When the gas-phase dissociation Fe(CO)2(NO) → Fe(CO)(NO) + CO is calculated with r2SCAN-D4//ωB97X-D3(BJ) (remark: not checked against measurements), the bond dissociation energy at 0 K is 1.74 eV.
We ran B2GP-PLYP-D3(BJ)//ωB97X-D3(BJ) on cleavage of the SO2(OH)–CF3 bond in gas-phase CF3SO3H (parent molecule: trifluoromethanesulfonic acid) (remark: not checked against measurements) and found that its bond dissociation energy at 0 K is 2.76 eV.
We ran CCSD(T)//ωB97X-D3(BJ) on the reaction RuI2(CO)(g) → RuI(CO)(g) + I(g) (remark: not checked against measurements; a ground state's spin is unsure) and found that its bond dissociation energy at 0 K is 2.38 eV.
We ran CCSD(T)//ωB97X-D3(BJ) on the gas-phase dissociation PH2(NH2) → PH2 + NH2 (remark: not checked against measurements) and found that its bond dissociation energy at 0 K is 3.16 eV.
When the gas-phase dissociation ZrMeF2 → ZrMeF + F is calculated with ωB97M-V//ωB97X-D3(BJ) (remark: not checked against measurements; a ground state's spin is unsure), the bond dissociation energy at 0 K is 6.98 eV.
We ran r2SCAN-D4//ωB97X-D3(BJ) on the gas-phase dissociation 1-C6H12 → nPr + allyl (parent molecule: 1-hexene, allyl: allyl radical) (remark: not checked against measurements) and found that its bond dissociation energy at 0 K is 2.66 eV.
When the gas-phase dissociation ZrBr → Zr + Br is calculated with CCSD(T)//ωB97X-D3(BJ) (remark: not checked against measurements; includes a large, rough spin-orbit shift; a ground state's spin is unsure; an atom's spin-orbit lowering may be too small), the bond dissociation energy at 0 K is 3.82 eV.
We ran B2GP-PLYP-D3(BJ)//ωB97X-D3(BJ) on the gas-phase dissociation SH(NEtMe) → SH + NEtMe (remark: not checked against measurements) and found that its bond dissociation energy at 0 K is 2.43 eV.